Simulation summary

Crystal & Symmetry & Case & Method & Result \\
\hline
ZnAl & P4/mmm & Mg substituting for Zn, 1 in 16 & hybrid DFT (HSE06) & density of states within about 0.4 eV of the Fermi level 0.297 states/eV per atom \\
MgLa4N & #2 & - & hybrid DFT (HSE06) & density of states within about 0.4 eV of the Fermi level 0.825 states/eV per atom \\
CaNbSi2O7 & #5 & - & r2SCAN+D3(BJ)-ATM & density of states within about 0.4 eV of the Fermi level 0.469 states/eV per atom \\
Pd9Au2Zn & #123 & - & DFT (r2SCAN) & density of states within about 0.4 eV of the Fermi level 0.996 states/eV per atom \\
CaCu2As2 & #67 & copper-site silver (5-fold site), substituted fraction x = 1/12 & DFT (LDA) & density of states within about 0.4 eV of the Fermi level 0.278 states/eV per atom \\
CaYPd4Al2 & #187 & - & hybrid DFT (HSE06) & density of states within about 0.4 eV of the Fermi level 0.418 states/eV per atom \\
Ti3Ta2NbRu6 & #99 & - & hybrid DFT (HSE06) & density of states within about 0.4 eV of the Fermi level 0.692 states/eV per atom \\
Mn3Fe2Pd2Ni3 & #99 & manganese-site zinc (site 2 of 3), doped with 16.7% zinc & BEEF-vdW & density of states within about 0.4 eV of the Fermi level 0.716 states/eV per atom; spin polarisation near the Fermi level -42.31 %; net spin moment of the cell 34.24 μB; largest spin moment on one atom 3.583 μB \\